DFT results

PBEsol gives an Ag-on-Cd substitution in CsNiCl3-type CsCdBr₃ (1 in every 6 substituted) a substitution energy of 2.0 eV.
PBE gives a neutral Sn-on-Se antisite in Pb5SnS4Se2 (space group P-1) (24-atom cell) a mean outward shift of the defect site's first shell of neighbours of -0.004 Å and a largest shift of a host atom of 0.463 Å.
HSE06 gives α-RbAlF4 (space group P4/mbm) a computed band gap of 9.1 eV.
MACE-MPA-0 (machine-learned potential) predicts that a (001)-oriented orthorhombic Ag₂SO₄ surface (6.1-Å-thick slab) has a surface energy of 0.3 J/m².